Calculated properties

* ScInGaN3 (P3m1), ε_[0001] = +1.5%, uniaxial: MACE-MPA-0 (machine-learned potential) volume per atom 11.5 Å^3/atom
* YAl3C3 (P63/mmc): GW (G0W0@HSE06) computed band-gap energy 0.73 eV
* ordered Sn0.5Ge0.2Si0.3 (R3m): optB88-vdW density of states N(E) averaged over approximately EF ± 0.2 eV 0.189 states/eV per atom
* SrRhNiGa2 (I-4m2): TM volume per atom 18.2 Å^3/atom
* GaAlBP3 (P3m1), -0.75% isotropic strain within the (0001) plane: AM05 volume per atom 17.1 Å^3/atom
* BeGaB (F-43m): AM05 density of states N(E) averaged over approximately EF ± 0.2 eV 0.045 states/eV per atom, shear modulus (VRH average) 113.7 GPa, Hill-averaged Young's modulus 271.0 GPa, single-crystal elastic constant C11 328.2 GPa, single-crystal elastic constant C12 55.33 GPa, single-crystal elastic constant C44 100.7 GPa
* IrRh5Ni3 (P31m): DFT (r2SCAN) (remark: doubtful: two programs disagree under PBEsol) density of states N(E) averaged over approximately EF ± 0.2 eV 1.255 states/eV per atom
* Sr8Co3Ru (Pm-3m): DFT (r2SCAN) (remark: doubtful) volume per atom 36.3 Å^3/atom
* VClBr3 (Pmn21): SCAN+rVV10 total magnetic moment per atom 0.20 μ_B/atom
* L12 TiNi3 (Pm-3m): DFT-PBEsol formation enthalpy -0.50 eV per atom [measured: TiNi3 (hexagonal, P63/mmc): formation enthalpy = -139.3 kJ/mol (298 K)]
* SiS (Cmc21): HSE06+D3(BJ) volume per atom 21.3 Å^3/atom
* Ag2HgSbTe4 (I-42m): DFT (LDA) density of states N(E) averaged over approximately EF ± 0.2 eV 0.439 states/eV per atom
* Ir2ZnSi (P4/mmm): DFT-PBEsol lowest optical phonon frequency at Γ (imaginary shown as negative) 62.93 1/cm
* SrPbSO6 (P312): AFQMC cohesive energy (E_coh) 4.181 eV per atom
* Rb4NaH5 (R-3m): BLYP (remark: doubtful) hole effective mass (harmonic mean over directions) 1.807 m_e
* Ta3W (Immm): DFT-PBEsol density of states N(E) averaged over approximately EF ± 0.2 eV 0.935 states/eV per atom, mean Fermi speed 5.117 10⁵ m/s, Drude plasma energy ħω_p averaged over directions 7.152 eV, bulk resistivity × MFP, directional mean 6.169 10⁻¹⁶ Ω m²
* Ti2MoAl3 (Cmmm): DFT (r2SCAN) density of states N(E) averaged over approximately EF ± 0.2 eV 0.664 states/eV per atom, Drude plasma energy ħω_p averaged over directions 4.609 eV, bulk resistivity × MFP, directional mean 10.54 10⁻¹⁶ Ω m²
* Hf2AgGa (Fm-3m): rMS-RPBEl formation enthalpy -0.23 eV per atom
* ordered Al2Se0.5S2.5 (Cm): r2SCAN+D3(BJ) (remark: doubtful) effective mass of electrons 0.41 m_e
* hexagonal TiB2, ε_[11-20] = -2.25%, uniaxial: hybrid DFT (HSE06) (remark: without LO-TO splitting) maximum zone-center phonon frequency (no LO-TO splitting) 987 1/cm
* AsTeCl (C2/m): PET-OMat-S+D3(BJ) (machine-learned potential) volume per atom 26.9 Å^3/atom
* ZrTi2Se6 (R-3): optB86b-vdW density of states N(E) averaged over approximately EF ± 0.2 eV 0.247 states/eV per atom
* CsGeO6I (P312): LAK hole effective mass (harmonic mean over directions) 2.583 m_e
* AgCuAl2Te4 (I-42m): DFT (LDA) single-crystal elastic constant C33 77.73 GPa, single-crystal elastic constant C44 29.63 GPa, ν (Hill average) 0.329, polycrystalline longitudinal sound velocity 3.996 km s⁻¹, speed of sound (shear waves, polycrystal) 2.018 km s⁻¹, Debye temperature from elastic constants 222.2 K